Crystal & System & Method & Remark & Closest approach of the molecule's Mo to any surface O atom [angstrom] & Closest approach of the molecule's O to any surface Al atom [angstrom] & Vertical distance of the precursor's Mo above the undisturbed layer's highest heavy atom [angstrom] & Adsorbate net charge from Bader analysis [e] \\
\hline
amorphous Al2O3 with 7.2 OH per nm² & MoO2Cl2 adsorbed on a full inhibitor layer of butylamine (bound by BuNH2 + OH* → C4H10N* + H2O; 3.6 per nm²), less one molecule per cell,, 1.11 nm² cell & r2SCAN+rVV10 & one patch of a glass that a learned potential made; the slab has a lower form & 2.17 & 1.99 & -2.4 & -0.24 \\